r2SCAN meta-GGA gives KScCu2P2 (space group P-3m1) an intraband plasma frequency of 2.11 eV, a Fermi-surface rms average of vF of 3.90 ×10⁵ m/s, a ρλ of 54.4 ×10⁻¹⁶ Ω m², a smallest intraband plasma frequency of 0.21 eV, a maximum plasma frequency of 2.58 eV and a resistivity × MFP along the best axis of 36.6 ×10⁻¹⁶ Ω m².
r2SCAN meta-GGA predicts that Au₂YSi (space group Cmcm, orthorhombic) has a first-neighbor distance r(Au–Si) of 2.60 Å and a first-neighbor distance r(Y–Si) of 2.97 Å.
r2SCAN meta-GGA predicts that Ti₁₀CSb₆ (space group P-31m, trigonal) has a Sb 5p orbital occupancy per atom of 3.7 and a centroid of the occupied Sb 5p PDOS (EF = 0) of -4.12 eV.
r2SCAN meta-GGA predicts that CoMo₄Nb₅ (space group P4/mmm, tetragonal) has a ΔHf of -0.10 eV/atom.
r2SCAN meta-GGA predicts that ZnEuCsO₃ (space group Cmcm, orthorhombic) has a Zn 3d orbital occupancy per atom of 9.9, an occupied Zn 3d band centre relative to the VBM of -5.83 eV, an O 2p orbital occupancy per atom of 5.1 and an occupied O 2p band centre relative to the VBM of -2.37 eV.
r²SCAN+U shifted to the HSE06 gap gives CaFe5O7 (space group P21/m) a zero-frequency electronic refractive index of 2.31, an electronic part of the relative permittivity (εel) of 5.33, an optical constant n at 589 nm of 2.12, a long-wavelength birefringence of 0.161, a 589 nm birefringence of 0.881 and a direct absorption onset at α = 1 μm⁻¹ of 1.44 eV.
r2SCAN meta-GGA gives AgPd₃Mg₆ (space group P2₁/m, monoclinic) a mean Mg Bader volume of 6.5 Å3, a mean Pd Bader volume of 32.9 Å3 and a mean Ag Bader volume of 34.0 Å3.
r²SCAN+U predicts that LiMnO₅As (space group P-1, triclinic) has a me* of 4.00 mₑ.
r2SCAN meta-GGA gives PaVCo2H6 (space group R-3m) a mean Bader effective charge QB of Pa of 2.05 e, a mean Bader effective charge QB of V of 1.21 e, a mean Bader effective charge QB of Co of -0.16 e and a mean Bader effective charge QB of H of -0.49 e.
r²SCAN+rVV10 shifted to the HSE06 gap gives C₇H₈Br₂Pd (space group Pnma, orthorhombic) a real part of the refractive index for E ∥ a at 589 nm of 2.08, a b-axis refractive index at 589 nm of 1.89 and a refractive index along the c axis at 589 nm of 2.21.
r²SCAN+rVV10 predicts that MgGa2Te4 (space group R-3m) has a calculated Eg of 0.27 eV.
r2SCAN meta-GGA gives PdGeRuO6 (space group P42nm) a mean Bader effective charge QB of Pd of 1.56 e, a mean Bader effective charge QB of Ge of 2.55 e, a mean Bader effective charge QB of Ru of 1.98 e and a mean Bader effective charge QB of O of -1.02 e.
r²SCAN+rVV10 gives Pb₂TlBr₅ (space group I4/mcm, tetragonal) a Tl-site Vzz of -0.037 ×10²¹ V/m², a Tl quadrupolar asymmetry parameter ηQ of 0.00, a Pb-site Vzz of 14.5 ×10²¹ V/m² and a Pb quadrupolar asymmetry parameter ηQ of 0.70.
r2SCAN meta-GGA gives TlRu₂Y₃ (space group P4/mmm, tetragonal) an electronic density of states N(EF) with SO coupling of 0.51 per eV per atom.
r²SCAN+U gives Ni2CrV3(PO4)6 (space group P1) a μ_Cr of 2.38 μ_B.
r²SCAN+rVV10 shifted to the HSE06 gap gives ThPdTe₂ (space group P3m1, trigonal) a calculated E_onset − Eg of 0.59 eV, a direct absorption onset at α = 10 μm⁻¹ of 2.25 eV, a direct-transition absorption coefficient α(589 nm) of 5.8 per μm and an ideal PCE at 0.5 μm absorber thickness (direct transitions only) of 15.5 %.
r²SCAN+rVV10 gives C₁₀H₁₀O₅Pb (space group P-1, triclinic) a stiffness matrix element C45 of -0.1 GPa, a stiffness matrix element C46 of -1.3 GPa and a stiffness matrix element C56 of -3.9 GPa.
r2SCAN meta-GGA gives Ag₃Li₄RbF₁₂ (space group Im-3, cubic) a small-sphere absorption in water over the 400–700 nm range of 2.2 μm²/μm³ and a small-sphere absorption in water over the 700–1350 nm range of 0.15 μm²/μm³.
r²SCAN+rVV10 shifted to the HSE06 gap predicts that C₃₄H₂₈N₆O₂ (space group P-1, triclinic) has a RI at 589 nm (14° from the c axis) of 1.58, an index of refraction at 24° to the a-axis for a wavelength of 589 nm of 2.03 and a n(589 nm, E nearly ⊥ ac) of 2.09.
r²SCAN+rVV10 predicts that InLiCl₄ (space group C2/m, monoclinic) has a m*e (∥ layers) of 0.47 mₑ, a m*_DOS (electrons) of 0.52 mₑ, a conduction band effective density of states Nc at room temperature of 9.5e+18 per cm³, a CB1–CB2 separation of 2.78 eV, an effective hole mass of 3.1 mₑ and an in-plane hole effective mass of 5.9 mₑ.
r2SCAN meta-GGA predicts that BiBO₃ (space group R-3c, rhombohedral) has an electron effective mass in the ab plane of 0.79 mₑ and a conduction-band effective mass along c of 1.1 mₑ.
r2SCAN meta-GGA predicts that NbScSr₂O₆ (space group C2/m, monoclinic) has a splitting of the top two valence bands of 0.08 eV.
r2SCAN meta-GGA gives Pd₃MgSr₂Ge₄ (space group P-4m2, tetragonal) a reflectivity at 450 nm of 39 %, a reflectivity at 550 nm of 64 %, a reflectivity at 633 nm of 66 % and a reflectivity at 650 nm of 67 %.
r2SCAN meta-GGA gives Ga₈Co₂Pr (space group Pbam, orthorhombic) a Pr 5d orbital occupancy per atom of 2.4, a centroid of the occupied Pr 5d PDOS (EF = 0) of -3.41 eV, a Co 3d orbital occupancy per atom of 8.0, a centroid of the occupied Co 3d PDOS (EF = 0) of -2.14 eV, a Ga 4s orbital occupancy per atom of 1.0 and a centroid of the occupied Ga 4s PDOS (EF = 0) of -6.93 eV.